{"compound": "AlN(0001) with 75% F coverage relative to the top-layer Al sites", "system": "F atom (bonded to W; F-W 1.83 Å) of intact adsorbed WF6, adsorbed at an areal density of 1.00/nm²", "method": "PBEsol ΔSCF on r2SCAN+rVV10 geometries", "remark": "its lab check passed, but had no case like this; the slab has an unscreened polarization field; the slab's own field lowers the top's lines by roughly 0.55 eV against the substrate's; a bond of the surface opens; less sure, as electrons probably drifted into a level that the hole pulls down", "F 1s core-level binding energy (CLBE, from the surface's pre-adsorption vacuum level, aligned to one measured peak) [eV]": 692.74}
{"compound": "C vacancy near the Al2O3/4H-SiC(0001) interface", "system": "interface 1: Al2O3 on Si-face 4H-SiC(0001), depth in SiC: 1.4 Å, nearest neighbors of site: 4 Si", "method": "HSE", "remark": "one site in one model; this method missed its lab check", "effective correlation energy U (negative for negative-U behavior), charge state -1 [eV]": -0.40}
{"compound": "the reaction Ru(dmpd)2* → Ru(dmpd)* + dmpd* on Ru(10-15) precovered with 1.2 dmpd per nm²", "system": "1.69 nm² cell, dmpd: 2,4-dimethylpentadienyl", "method": "harmonic transition-state theory on RPBE//rev-vdW-DF2", "remark": "a lower path may have been missed; the saddle is mainly another motion than the bond's breaking; may be too fast, as any rise to the separated fragments isn't counted; DFT didn't follow the whole path", "common logarithm of the reaction probability per surface collision from the gas phase at 300 °C, layer blocking not included": -14.3}
{"compound": "otherwise H-terminated Si(110)", "system": "band of the scissor of BH2 bonded to two Ge (one mode per cell) at the reacting site after the step B2H6(g) → BH3* + BH3(g) (at two bonded surface atoms (bare Ge and bare Ge)), A_cell = 1.3 nm²", "method": "GGA-PBEsol", "remark": "not checked against measurements; the product may have lower forms; rough, from few k-points", "IR intensity per cell summed over both in-plane directions [km/mol]": 5.2}
{"compound": "an O vacancy with added H near the interface of amorphous Al2O3 on ZnO(11-20)", "system": "0.5 Å into the ZnO from interface 1", "method": "r²SCAN", "remark": "one site in one model; the passivant doesn't stay bonded at the defect; its depth differs with its charge; this method missed its lab check", "O-H bond distance, charge state +3 [angstrom]": 1.011, "harmonic wavenumber of the O-H stretching vibration for charge state +3 [1/cm]": 2820, "anharmonic oxygen-hydrogen stretching wavenumber, charge +3 [1/cm]": 2308, "harmonic O-D bond-stretching wavenumber, charge state q = +3 [1/cm]": 2053, "anharmonic O-deuterium stretching vibrational frequency in the +3 charge state [1/cm]": 1795}
{"compound": "Ge(100)(2×1)-H, one H atop each dimer atom", "system": "etch step (*Ge)GeF3 + F(g) → *Ge• + GeF4(g) (F• breaking the last Ge-Ge back bond; once the site has reacted with 2 HF), A = 1.28 nm² per surface cell", "method": "RPBE//r2SCAN+rVV10", "remark": "r2SCAN+rVV10 missed its lab check on barriers; a barrierless path may exist; its electronic state is in doubt; semilocal DFT tends to lower or remove radicals' barriers", "activation barrier relative to the initial state [eV]": 0.31, "transition-state energy vs. reactants at infinite separation [eV]": -2.73, "barrier for the reverse step, starting from the adsorbed products [eV]": 0.29, "overall energy barrier, desorption included (largest energy rise from any state to any later state) [eV]": 0.31}
{"compound": "hydroxylated α-Al2O3(0001), with 15.3 bridging OH per nm²", "system": "reaction O-H* + O-Si(OH)3* → (O)2Si(OH)2* + H2O (condensation; following O-H* + SiCl4 → O-SiCl3* + HCl and then O-SiCl3* + H2O → O-SiCl2(OH)* + HCl and then O-SiCl2(OH)* + H2O → O-SiCl(OH)2* + HCl and then O-SiCl(OH)2* + H2O → O-Si(OH)3* + HCl; the grafted Si is bonded to one O of the surface), 1.37 nm² cell", "method": "r2SCAN+rVV10", "reaction-induced change in the cell's outward surface dipole, with any gaseous byproduct removed, relative to the surface before the step [e Å]": 0.75}
{"compound": "the reactant complex of the gas-phase ligand exchange BH(CH3)2 + AlH3 → BH2CH3 + AlH2(CH3)", "system": "singlet", "method": "ωB97M-V//ωB97X-D3(BJ)", "remark": "not checked against measurements", "enthalpy change from the free reactants at 298 K [kJ mol⁻¹]": -114.1}
{"compound": "indium zinc oxide (amorphous, 1 In per 5 Zn)", "system": "O atom (neighbours Zn at 1.98 Å (which has 4 O), Zn at 1.99 Å (4 O), Zn at 2.00 Å (4 O), Zn at 2.06 Å (4 O)), sample 1, generated by quenching, no defect introduced, smeared by 1 eV, energy axis anchored to the peak position measured for ZnO", "method": "LAK with a full core hole on r2SCAN geometries", "remark": "not checked against measurements; a learned potential made the glass", "maximum cross-section σ_max of the 1st of 3 O K-edge absorption peaks [Mb]": 1.25, "σ_peak (O K-edge, 2nd of 3 peaks) [Mb]": 0.53, "σ_abs at the 3rd of 3 O K-edge peaks [Mb]": 0.40}
{"compound": "gallium zinc oxide (amorphous, 1 Ga per 1 Zn)", "system": "O atom (bonded to 2 Ga and 2 Zn; 3.35 Å from the defect) at an O vacancy holding one H (charge +1; as H on metal; the missing O was bonded to 2 Ga and 1 Zn; nearest metals Ga at 1.6 Å, Ga at 2.0 Å, Zn at 2.5 Å, Zn at 3.1 Å and Zn at 3.3 Å)", "method": "HSE06 on r2SCAN geometries", "remark": "such values missed their lab check; a learned potential made the glass", "¹⁷O quadrupolar coupling constant C_Q [MHz]": 4.00}
{"compound": "4H-silicon carbide", "system": "P–Cl defect pair (P_C–Cl_C), lowest-energy structure taken separately for each charge", "method": "HSE", "remark": "the pair may not be bound; not checked against measurements", "change in charged-state formation energy at E_F = VBM, q = +1, hydrostatic ΔV/V = -1.5% [meV]": 547, "change in charged-state formation energy at E_F = VBM, q = +1, hydrostatic ΔV/V = +1.5% [meV]": -537, "formation energy at -2% (001) biaxial strain relative to the unstrained crystal, charge state +1, Fermi level at the valence band maximum [meV]": 1318, "formation energy at +2% (001) biaxial strain relative to the unstrained crystal, charge state +1, Fermi level at the valence band maximum [meV]": -1192, "E_form(ε = -1%) − E_form(ε = 0), uniaxial σ ∥ [100], q = +1, E_F = E_V, lowest-energy orientation [meV]": 281, "E_form(ε = +1%) − E_form(ε = 0), uniaxial σ ∥ [100], q = +1, E_F = E_V, lowest-energy orientation [meV]": -261}
{"compound": "oxygen atom transfer between Ru(CH2CHCHCH2)(CO)2 and N2O to give RuO(CH2CHCHCH2)(CO)2 and N2 in the gas phase", "method": "PBE0-D3(BJ)//ωB97X-D3(BJ)", "remark": "the same calculation in ωB97M-V missed its lab check on transition metals' reaction enthalpies", "ΔH_r(T = 298 K) [kJ mol⁻¹]": -73.7}
{"compound": "hexagonal lanthanum oxide", "space_group": "#164", "system": "Co atom occupying a La lattice site, net magnetization 3 μB (q = -1), 2 μB (q = -2), metastable geometry for q = -2", "method": "HISS", "remark": "it has rearranged away from the named sites; the host also self-traps holes; such values missed their lab check", "vertical optical emission energy, defect to valence band, charge -2 before capture [eV]": 3.10}
{"compound": "rutile (titanium dioxide)", "system": "vanadium atom occupying a Ti lattice site, net magnetization 0 μB (q = +1), 1 μB (q = 0)", "method": "HISS + one-dimensional multiphonon theory with HSE06 coupling", "remark": "depends on the cell's size; from an extrapolated curve; other routes probably dominate; such values missed their lab check badly, and real capture can be far faster", "direct multiphonon electron capture cross-section at 300 K, charge state +1 [cm²]": 4.2e-18}
{"compound": "GaAs (gallium arsenide)", "system": "B–As defect pair (B_Ga–As_Ga), charge 0, atom: B with 4 As at 2.10 to 2.18 Å, part of the defect", "method": "r2SCAN ΔSCF", "remark": "such values missed their lab check, which had only other elements; one k-point can split like atoms by about 0.3 eV", "B 1s BE shift referenced to the boron-on-gallium defect with charge 0 [eV]": -0.27, "B 1s BE shift due to initial-state effects, relative to the B-on-Ga defect at q = 0 [eV]": -0.24, "core-hole screening contribution to the B 1s binding-energy shift with respect to substitutional B_Ga with charge 0 [eV]": -0.03}
{"compound": "interstitial Ir solute atom in hydrogenated amorphous silicon carbonitride SiCN:H (21% H)", "system": "charge state q = -1, electron chemical potential at midgap, average over the cells' most stable sites", "method": "DD-PBE0 on r2SCAN geometries", "remark": "not checked against measurements; the glass is a bond-switching model; the guest binds to a flaw of the glass in some cells; the glass settled further in some cells", "solution energy relative to an isolated Ir atom [eV]": -6.17}
{"compound": "elementary step CH2NH* + * → CH2N* + H* on Ni2Al3(10-11) with Al termination", "method": "r2SCAN+rVV10//rev-vdW-DF2", "remark": "the same calculation in rev-vdW-DF2 missed its lab check; the surface itself rearranges", "intrinsic activation energy of the surface step, from the adsorbed reactant [eV]": 1.70, "E_a,app (from the gas-phase reactant) [eV]": -1.10}
{"compound": "amorphous In-Zn oxide (In:Zn = 5:1)", "system": "O atom (bonded to 3 In; to 4 In without the defect; 1.62 Å from the defect) at interstitial H (charge +1; as a hydroxyl; nearest metals Zn at 2.4 Å, In at 2.6 Å, In at 2.7 Å, In at 2.8 Å and Zn at 2.8 Å)", "method": "LAK on r2SCAN geometries", "remark": "such values missed their lab check; a learned potential made the glass", "¹⁷O quadrupolar coupling constant C_Q [MHz]": 3.64}
{"compound": "CoCp2 adsorbed on bare Cu(100)", "system": "0.99 intact molecules per nm²", "method": "r2SCAN+rVV10", "sum of the net atomic Bader charges over the adsorbate [e]": 0.15, "adsorption-induced work function change [eV]": -1.49, "adsorbate magnetic moment, Hirshfeld spin analysis, magnitude [μB]": 0.69}
{"compound": "indium zinc oxide (amorphous, 1 In per 1 Zn)", "system": "O atom (bonded to 1 In and 3 Zn; 3.26 Å from the defect) at interstitial H (charge -1; as a hydroxyl; nearest metals Zn at 2.3 Å, Zn at 2.5 Å, In at 2.8 Å, Zn at 3.3 Å and In at 3.3 Å)", "method": "HSE06 on r2SCAN geometries", "remark": "such values missed their lab check; a learned potential made the glass; it may ionize in a larger cell; metals trap two of the electrons, and in HSE06 such forms are almost never as stable as charge +1; the sign means little, as η is near 1", "¹⁷O quadrupolar coupling constant C_Q [MHz]": -1.92}
{"compound": "a-In–Ga–Zn–O with cation ratio In:Ga:Zn = 3:2:1", "system": "O atom (bonded to 1 In and 2 Ga at 1.85 to 2.20 Å), quenched, defect-free, sample ID 6", "method": "r²SCAN", "remark": "such values missed their lab check; a learned potential made the glass", "¹⁷O quadrupolar coupling constant C_Q [MHz]": 5.50, "asymmetry parameter of the nuclear quadrupole interaction": 0.54}
{"compound": "RuAl (ruthenium aluminide)", "space_group": "#221", "system": "anti-site disordering, long-range order 0.00, with 1 for full order and 0 for random, initialized ferromagnetically, frozen ions, averaged over directions, 1/ρ = 1/ρ↑ + 1/ρ↓", "method": "PBEsol + Kubo-Greenwood", "remark": "not checked against measurements; spin mixing could raise it; a cell changed shape, which a film might not allow; it may no longer have this structure; relaxed without spin", "residual resistivity ρ_0 [micro-ohm cm]": 183}
{"compound": "α-cristobalite SiO2(101) with a single-silanol density of 4.9 nm⁻²", "system": "band of the antisymmetric C-H stretch of CH3 bonded to Hf (2 modes per cell) at the reacting site after the step O-H* + HfCp2Me2 → O-Hf(C5H5)2Me* + CH4, A_cell = 1.6 nm²", "method": "r2SCAN+rVV10", "remark": "not checked against measurements; the product may have lower forms", "per-cell infrared absorption intensity for light polarized normal to the surface [km/mol]": 11}
{"compound": "reaction SiOCH(CH3)2* → CH3CH(CH3)O* + Si* on Si/Ti-terminated C54-TiSi2(131) (axes a < b < c)", "method": "rev-vdW-DF2", "remark": "this method missed its lab check", "intrinsic activation energy of the surface step, from the adsorbed reactant [eV]": 0.12}
{"compound": "wurtzite AlN with Sr on 4.17% of the cation sites and Si on 4.17% of the cation sites", "system": "stress-free, one quasi-random Al44Sr2Si2N48 cell, uniform polarization reversal through the layered hexagonal structure", "method": "GGA-PBEsol", "remark": "the same calculation in r2SCAN+rVV10 missed its lab check; real films switch at far lower fields", "intrinsic coercive field from the maximum slope of the switching path, forward [MV/cm]": 31.0, "backward intrinsic coercive field (maximum-slope estimate from the switching path) [MV/cm]": 31.8}
{"compound": "indium gallium oxide (amorphous, 1 In per 2 Ga)", "system": "O atom (bonded to 2 In and 1 Ga; 2.93 Å from the defect) at interstitial H (charge -1; as a hydroxyl; nearest metals Ga at 2.4 Å, Ga at 2.5 Å, Ga at 2.8 Å, In at 2.9 Å and In at 3.2 Å)", "method": "r²SCAN", "remark": "not checked against measurements; a learned potential made the glass; metals trap two of the electrons, and in HSE06 such forms are almost never as stable as charge +1; includes a lasting rearrangement of the glass; without the cell's charged background, about 0.2 eV higher per unit of positive charge; with the core hole its sign may differ", "O 1s binding energy shift without final-state effects, relative to the O average in the defect-free film [eV]": -0.15, "initial-state contribution to the O 1s binding energy shift, referenced to the same atom with no defect present [eV]": -0.11}
{"compound": "gas-phase dissociation BMe3(OMe2) → BMe2(OMe2) + CH3", "method": "r2SCAN-D4//ωB97X-D3(BJ)", "remark": "not checked against measurements", "bond dissociation energy (BDE) at 0 K [eV]": 3.83}
{"compound": "bromellite (beryllium oxide)", "system": "Ta interstitial", "method": "DD-RSH-CAM", "remark": "a lower state may be missing; this method missed its lab check", "most positive thermodynamically stable charge state [e]": 5, "minimum stable charge state [e]": -5}
{"compound": "dissociation of adsorbed TiI4 into TiI3* and I* on Al-terminated Al3Ti(110) bearing 3.6 CH3CH(CH2)CH3 per nm²", "system": "lateral cell area: 1.4 nm²", "method": "r2SCAN+rVV10//rev-vdW-DF2", "remark": "the same calculation in rev-vdW-DF2 missed its lab check on clean surfaces' barriers; it binds differently on the clean surface", "difference in gas-referenced transition-state energy between the covered and clean surfaces (covered − clean) [eV]": 2.50}
{"compound": "(111) surface of nickel with one adatom", "system": "reaction Ni* + 2 CH3COOH(g) → Ni(CH3COO)2(g) + H2(g) at the added Ni atom (originally bonded to 3 Ni), A = 1.30 nm² per surface cell", "method": "r2SCAN+rVV10", "remark": "not checked against measurements; a structure isn't fully relaxed; another spin state is close in energy", "overall energy of reaction per atom etched [eV]": -0.05}
{"compound": "HCl adsorbed on Mo(321) precovered with 7.2 Cl per nm²", "system": "1.11 nm² cell", "method": "optB88-vdW//rev-vdW-DF2", "remark": "the same calculation in rev-vdW-DF2 missed its lab check on clean surfaces", "binding energy to the surface (negative if bound) [eV]": -0.29}
{"compound": "gas-phase reaction GaH2Me → GaH2 + Me", "method": "a collision-limit estimate on CCSD(T)//PBE0-D3(BJ)", "remark": "not checked against measurements", "log10 of an upper bound on the high-pressure rate constant in s⁻¹ at 200 °C": -17.8, "log10 of an upper bound on the high-pressure rate constant in s⁻¹ at 300 °C": -11.6, "log10 of an upper bound on the high-pressure rate constant in s⁻¹ at 400 °C": -7.3}